Simulation summary

single Mg adatom on clean tetragonal W₂N(001) (β-Mo₂N structure); transition-state theory on RPBE with rev-vdW-DF2's prefactor (remark: the same calculation in r2SCAN+rVV10 missed its lab check on barriers; the surface is metastable, as it has a lower form); rate per path of hopping in the easiest direction (25 °C) 410000 s⁻¹; rate per path of hopping in the easiest direction (100 °C) 1.1e+07 s⁻¹; rate per path of hopping in the easiest direction (250 °C) 4.9e+08 s⁻¹; rate per path of hopping in the easiest direction (400 °C) 3.9e+09 s⁻¹
underdense amorphous InGaZnO₄ of density 5.24 g/cm³, O atom (bonded to 2 Ga and 1 Zn; 2.83 Å from the defect) at an O vacancy holding one H (charge +1; as H on metal; the missing O was bonded to 1 Ga and 2 Zn; nearest metals Ga at 1.9 Å, Zn at 2.1 Å, Zn at 2.2 Å, Zn at 3.0 Å and Ga at 3.0 Å); HSE06 on r2SCAN geometries (remark: such values missed their lab check; a learned potential made the glass; includes a lasting rearrangement of the glass); quadrupole coupling C_Q of ¹⁷O 5.90 MHz
Ti substituting for Al at the Σ3 (112)[1-10] symmetric tilt grain boundary in CsCl-type RhAl, one solute atom per 0.87 nm²; PBEsol (remark: not checked against measurements); Rice-Wang change in the work of separation per solute atom (negative if embrittling) (solute at its most stable site on either fracture surface) -0.20 eV
reaction Co(CH3C(O)CHC(CH2)O)(acac)2* → Co(acac)2* + CH3C(O)CHC(CH2)O* on Co/Si-terminated CoSi(100), acac: acetylacetonate; r2SCAN+rVV10//rev-vdW-DF2 (remark: this method puts whole depositions too far uphill; the slab's lower magnetic state isn't used); reaction energy (each species adsorbed separately) -0.37 eV
loss of one N(CH₃)₂ ligand from Al(N(CH₃)₂)2Cl* to form Al(N(CH₃)₂)Cl* and N(CH₃)₂* on aluminum-terminated Al₃Ti(110); RPBE//rev-vdW-DF2 (remark: this method puts whole depositions too far uphill); reaction energy (each species adsorbed separately) -0.12 eV
polar orthorhombic (Pca21) HfO2 with Er on 12.5% of the cation sites and compensating vacancies on 3.12% of the O sites, stress-free, one quasi-random Hf28Er4O62 cell; r2SCAN+rVV10; mean Born effective charge of Er 3.90 e; mean Born effective charge of Hf 5.13 e; mean Born effective charge of O -2.57 e
clean Al(111) surface, F atom (in F5W; bonded to W; one of 3 alike) of reacted WF6 (split into F5W (on Al) and F (on Al)), areal coverage of 0.91 per square nanometer; r2SCAN ΔSCF on r2SCAN+rVV10 geometries (remark: its lab check passed, but had no case like this; other products may be lower); core-level F 1s binding energy (from the Fermi level, calibrated to one measured line) 684.18 eV
gas-phase ion-pair formation e⁻ + ZnMe(OEt) → ZnMe⁻ + OEt⁺ (rearranged) + e⁻; CCSD(T)//ωB97X-D3(BJ) (remark: not checked against measurements); thermochemical threshold energy at 0 K 9.39 eV
gas-phase protolysis Ir(MeCp)(chd) + HCOOH → Ir(HCOO)(chd) + MeCpH, MeCpH: 1-methylcyclopentadiene, chd: 1,3-cyclohexadiene; transition-state theory with Eckart tunneling on ωB97M-V//ωB97X-D3(BJ) (remark: this method missed its lab check on rates); log10 of the reaction probability per collision (100 °C, high-pressure limit) -25.2; log10 of the reaction probability per collision (200 °C, high-pressure limit) -21.2; log10 of the reaction probability per collision (300 °C, high-pressure limit) -18.5; log10 of the reaction probability per collision (400 °C, high-pressure limit) -16.6
bond-switching model of amorphous SiO₂ at normal density, one Ar atom, at rest in the deepest energy well of a single cell, centered 2.89 Å from the closest atom of the undisturbed matrix, with a closest contact of 2.98 Å between Ar and O; r2SCAN+rVV10 (remark: the glass is a bond-switching model); Bader charge of Ar 0.00 e; largest displacement of an atom of the glass 0.11 Å; strain energy of the glass 0.02 eV
N on Se's site beside a vacancy of Se in the same plane in free-standing monolayer 2H-MoSe2; r2SCAN+rVV10 (remark: not checked against measurements); formation energy when neutral (from N2 gas and solid Se) 4.23 eV
amorphous In-Ga-Zn oxide (In:Ga:Zn = 2:1:2), O atom (bonded to 2 In and 2 Zn; 3.35 Å from the defect) at interstitial H (charge -1; as a hydroxyl; nearest metals Zn at 2.3 Å, Zn at 2.4 Å, In at 2.5 Å, In at 2.7 Å and In at 3.3 Å); HSE06 on r2SCAN geometries (remark: such values missed their lab check; a learned potential made the glass; metals trap two of the electrons, and in HSE06 such forms are almost never as stable as charge +1; includes a lasting rearrangement of the glass; the sign means little, as η is near 1); quadrupole coupling C_Q of ¹⁷O -2.63 MHz
isolated slab with 8 metal-atom layers built from bulk ferroelectric Pca21 Hf₀.₅Zr₀.₅O₂ in the (011) orientation, polarized along c, alternating planes of hafnium and zirconium, 2 oxygen per 37 Å² of each face exchanged for 2 fluorine apiece; r2SCAN+rVV10 (remark: not checked against measurements); mean bond length of F bound to 1 cation (at the polarization's positive face) 1.89 Å; mean Bader charge of F bound to 1 cation (at the polarization's positive face) -0.66 e; mean bond length of F bound to 2 cations (at the polarization's positive face) 2.16 Å; mean Bader charge of F bound to 2 cations (at the polarization's positive face) -0.79 e; mean bond length of F bound to 3 cations (at the polarization's positive face) 2.24 Å; mean Bader charge of F bound to 3 cations (at the polarization's positive face) -0.77 e
wurtzite GaN (space group P6₃mc), point defect B(Ga), q = 0, C3v; HSE06 at r2SCAN's lattice; mean distance from B to 4 N neighbours (for the defect's B) 1.667 Å
a-Al₂O₃ (7.2 OH/nm²), reaction O-[C4H12NSi]* + Mo(NMe2)4 → O-Mo(NMe2)3* + [C4H12NSi]NMe2 (Mo(NMe2)4 = tetrakis(dimethylamido)molybdenum) at a full inhibitor layer of bis(dimethylamino)dimethylsilane (bound by SiMe2(NMe2)2 + H* → SiC4H12N* + C2H7N; 1.8 per nm²), 1.11 nm² supercell; rev-vdW-DF2//r2SCAN+rVV10 (remark: not checked against measurements; an unconfirmed saddle; its electronic state is in doubt; one patch of a glass that a learned potential made; the slab has a lower form); transition-state energy (relative to the separated reactants) 2.18 eV; activation barrier (from the adsorbed state) 2.74 eV
aqueous [Au(NH3)2]⁺, linear, singlet; ωB97M-V/SMD//B3LYP-D4 with 12 explicit outer waters; total intrinsic atomic orbital charge on the outer waters 0.13 e
reaction Ru(CH3C(CH)CHC(CH2)CH3)(dmpd)* → Ru(dmpd)* + CH3C(CH)CHC(CH2)CH3* on Ru(10-15), dmpd: 2,4-dimethylpentadienyl; harmonic transition-state theory on optB88-vdW//rev-vdW-DF2 (remark: the same calculation in rev-vdW-DF2 missed its lab check on barriers; the barrier may be far too high, as the path may not begin at the reactant's lowest pose); log10 of the forward rate constant in s⁻¹ (200 °C) 2.2; log10 of the forward rate constant in s⁻¹ (300 °C) 4.2; log10 of the forward rate constant in s⁻¹ (400 °C) 5.6; log10 of the backward rate constant in s⁻¹ (300 °C, per site at unit coverages) 0.1
non-crystalline In–Ga–Zn oxide with [In]:[Ga]:[Zn] = 4:2:3, O atom (of a hydroxyl; neighbours In at 2.22 Å (which has 6 O), In at 2.29 Å (6 O), In at 2.36 Å (7 O); H at 0.971 Å; 0.97 Å from the defect) at interstitial H (charge +1; as a hydroxyl; nearest metals In at 2.7 Å, Ga at 2.7 Å, In at 2.8 Å, In at 2.8 Å and Ga at 3.2 Å), 1 eV smearing, energy calibration from the experimental ZnO peak position; r2SCAN with a full core hole (remark: such values missed their lab check; a learned potential made the glass); onset of the O K-edge absorption (where the cross-section reaches 0.25 Mb) 533.61 eV; centroid of the O K-edge absorption (over 528 to 548 eV) 538.97 eV; peak energy of the O K-edge absorption (1st of 2 peaks) 535.1 eV; peak energy of the O K-edge absorption (2nd of 2 peaks) 539.2 eV
ReO + O channel of gas-phase ReO₂ dissociation; r2SCAN-D4//ωB97X-D3(BJ) (remark: not checked against measurements; a ground state's spin is unsure; lacks the spin-orbit correction); bond dissociation energy at 0 K 7.28 eV
polar dissociation of an isolated Ru(CO)₂(PH₃) molecule to Ru(CO)(PH₃)⁻ and CO⁺ by electron impact; r2SCAN-D4//ωB97X-D3(BJ) (remark: not checked against measurements); thermochemical threshold energy at 0 K 14.88 eV
decomposition of adsorbed cyclo[C(CH₃)(SiI₂)CHCHCHCH] to adsorbed cyclo[C(CH₃)(SiI)CHCHCHCH] and adsorbed I on Si-terminated PtSi(011) (cell axes b < a < c); r2SCAN+rVV10//rev-vdW-DF2 (remark: not checked against measurements); reaction energy (each species adsorbed separately) -0.25 eV
non-crystalline In–Ga–Zn oxide with [In]:[Ga]:[Zn] = 1:1:2, In atom (with a share of the trapped electrons; neighbours O at 2.20, 2.24, 2.27 and 2.33 Å; nearest metal Zn at 2.77 Å; 1.72 Å from the defect) at an O vacancy (charge 0; the missing O was bonded to 2 In and 2 Zn; nearest metals Zn at 1.7 Å, In at 1.7 Å, In at 2.3 Å, Zn at 3.0 Å and Ga at 3.5 Å); r2SCAN ΔSCF (remark: not checked against measurements; a learned potential made the glass; the structure isn't a minimum in HSE06); core-level In 3d binding-energy shift (relative to its element's mean in the defect-free film) -0.14 eV
aluminum-doped P6₃mc ZnO with 1.39% substitution on the zinc sublattice (5.9×10²⁰ dopant atoms/cm³), periodically repeated neutral dopants, lattice constants fixed at the undoped r2SCAN values, no SOC; LAK on r2SCAN geometries (remark: not checked against measurements); shift on doping of the lowest level into which the valence band edge splits -0.280 eV; spectral weight of the lowest level into which the valence band edge splits 12 %; shift on doping of the second-lowest level into which the valence band edge splits 0.008 eV; spectral weight of the second-lowest level into which the valence band edge splits 83 %
the intrinsic stacking fault on (1 1 1) with displacement vector 1/6[1 1 -2] in fcc Cu; RPBE (remark: not checked against measurements); stacking fault energy 0.039 J/m²
breaking of the silicon-silicon bond in Si(OH)₃-SiH₂OH (a molecular model of silicon) by the HF₂⁻ ion in water, plus 3 explicit H2O, etchant conc. 1 M, proceeding associatively; PBE0-D3(BJ)/SMD//B3LYP-D4 (remark: this method missed its lab check); Gibbs energy of the reactant complex relative to the separated reactants (25 °C) -2.1 kJ/mol; Gibbs energy of the first transition state relative to the separated reactants (Si-F forms and H transfer, 25 °C) 37.8 kJ/mol; Gibbs energy of the first intermediate relative to the separated reactants (adduct, 25 °C) 28.0 kJ/mol; Gibbs energy of the second transition state relative to the separated reactants (Si-Si breaks, 25 °C) 65.6 kJ/mol; Gibbs energy of the second intermediate relative to the separated reactants (with the bond broken and a new group on the center, 25 °C) 37.1 kJ/mol; Gibbs energy of the third transition state relative to the separated reactants (2 H transfers, 25 °C) 39.5 kJ/mol
clean W(110) surface, inhibitor layer of butanal (bound by butanal → C4H7O* + ½ H2), 1.48 nm² supercell; optB88-vdW//r2SCAN+rVV10 (remark: r2SCAN+rVV10 missed its lab check on layers' densities and losses); saturation coverage (until sites run out or further molecules gain over 2.0 eV less than the first) 4.7 molecules per nm²
substrate-free HfO₂ film 6 cation layers thick, cut parallel to the (010) plane of the antipolar Pbca crystal, 5 adsorbed H₂O per face per 50 Å² surface unit cell, indices based on a 10.0 × 5.2 × 5.0 Å unit cell; one-shot HSE06 on r2SCAN+rVV10 orbitals and geometries (remark: this method missed its lab check; some molecules are loosely bound and turn easily; sensitive to the arrangement of H; the k-mesh can miss a band edge); ionisation energy (from the bulk band edge, mean of both faces) 6.71 eV
single gas-phase pair of neutral O and Ge atoms, for the lowest-energy unrestricted determinant found; scalar-relativistic r2SCAN; expectation value of S² (1 Å apart) 0.00; expectation value of S² (1.1 Å apart) 0.00; expectation value of S² (1.2 Å apart) 0.00; expectation value of S² (1.3 Å apart) 0.00; expectation value of S² (1.4 Å apart) 0.00
a-TiO₂ (4.1 OH/nm²), reaction MoCl5 → MoCl4* + Cl* at a full inhibitor layer of butylphosphonic acid (bound by BuPO3H2 + OH* → PC4H10O3* + H2O; 3.4 per nm²), less one molecule per cell,, supercell area 1.46 nm², p_gas = 10 Pa; transition-state theory on HSE06-D3(BJ)//r2SCAN+rVV10 (remark: not checked against measurements; from a constrained structure, not a true saddle; one patch of a glass that a learned potential made; the product can fall back, so it assumes a further step that takes 1 s; the reference layer relaxed to a lower form; with estimated vibrations); log10 of the net rate per site in s⁻¹, ignoring competing reactions (250 °C) -5.2; log10 of the net rate per site in s⁻¹, ignoring competing reactions (400 °C) -7.2; log10 of the net rate per site in s⁻¹, ignoring competing reactions (550 °C) -8.4
HCl/β-Mo₂N(001) adsorption system, bare surface, 0.69 intact molecules per nm²; r2SCAN+rVV10 (remark: the surface is metastable, as it has a lower form; at best metastable, as a reacted form is lower in r2SCAN+rVV10); net Bader charge on the adsorbate 0.00 e; work function change on adsorption -0.19 eV
the gas-phase reaction SiH3N(C(CH3)(NCH3))(CH3) → SiH3NC(CH3)(NCH3) + CH3; rev-vdW-DF2//PBE0-D3(BJ) (remark: not checked against measurements; a species has a lower, rearranged form); reaction enthalpy at 298 K 334.5 kJ/mol
Cl⁺ fragment ion production via e⁻ + SiClI₂ → SiI₂ + Cl⁺ + 2e⁻ in the gas phase; CCSD(T)//ωB97X-D3(BJ) (remark: not checked against measurements); thermochemical threshold energy at 0 K 15.78 eV